Calculations on hexagonal Ni3In2Bi [P6/mmm, hexagonal] (ordered P6/mmm structure with 33% unlike-atom pairs) with r2SCAN yield a formation enthalpy of -0.09 eV atom⁻¹.
With PBEsol, we obtain for Pd2Ge [P63/mmc] a volume per atom of 14.6 A^3/atom.